Calculated properties

At the r2SCAN level, CsCl-type LaIn shows an atomic volume of 31.0 Å3/atom.